Calculations on Mg₂Cd₂S₃Se (space group Cmm2) with GAM yield a bulk modulus of 48 GPa.
With r²SCAN, we obtain for Al₆As₅Sb (space group P3m1) a bulk modulus of 71 GPa.
With SevenNet-0 (machine-learned potential), we obtain for Na₃AuTe₂ (space group I4₁32) a bulk modulus of 13 GPa.
Calculations on Ru₃Ag₂Co₇ (space group P3m1) with PET-OMat-S (machine-learned potential) yield a bulk modulus of 165 GPa.
With r2SCAN+D3(BJ), we obtain for ZrTeSe (space group P-3m1) a bulk modulus of 30 GPa.
Calculations on HfPdNiAl (space group P6₃mc) with SevenNet-0 (machine-learned potential) yield a bulk modulus of 154 GPa.
With MACE-MPA-0 (machine-learned potential), we obtain for LaNiNb₂O₇F (space group P4/mmm) a bulk modulus of 119 GPa.
With rev-vdW-DF2, we obtain for SrBi₂S₄ (space group R3̄m) (at the lattice parameters of CaBi₂S₄) a bulk modulus of 52 GPa.
With GGA-PBEsol, we obtain for YAu₄Ga (space group Cmmm) (at the lattice parameters of YCu₄Ga) a bulk modulus of 428 GPa.
With PET-OMat-S+D3(BJ) (machine-learned potential), we obtain for Li₂HgSiS₂Se₂ (space group Fmm2) a bulk modulus of 42 GPa.
With GGA-PBEsol, we obtain for Ta₄Pd (space group I4/m) a bulk modulus of 212 GPa.
Calculations on Ni₆CuAgGa₄ (space group I4/mmm) with r²SCAN yield a bulk modulus of 170 GPa.